Calculated properties

crystal & case & method & remark & result \\
\hline
baddeleyite (zirconia) & complex of an Al dopant on a Zr site and a Ga dopant on a Zr site (Al_Zr–Ga_Zr), charge -1, spin 1/2, about C1 symmetry, nucleus: Al with 6 O at 1.88 to 2.04 Å, part of the defect, 1.94 Å from the atom with the most spin & r2SCAN on HSE06 geometries & this charge is never the stable one & quadrupole coupling eQVzz/h of ²⁷Al 3.58 MHz; net spin on the atom (in its Voronoi cell) -0.008 electrons \\
shorted metal-ferroelectric-metal structure of Pca2_1 Hf₀.₅Zr₀.₅O₂(001) with O-terminated RuO₂(100) as top and bottom electrodes & 8 cation planes thick, ordered alloy, rutile RuO2 strained to fit the film, abrupt single-domain model, polarization counted from cubic fluorite, with 1/2 O removed and 1/2 N added for each outermost cation at its top interface, polarized away from the top interface & PBEsol with a finer k-mesh on r2SCAN+rVV10 geometries & not checked against measurements; an electrode reconstructed; an energy is sensitive to spin; the reference film became distorted at an interface; includes any change in the interface's reconstruction & energy change from the stoichiometric interface (relative to O2 and N2 at 0 K, uncorrected) 2.47 eV per O replaced \\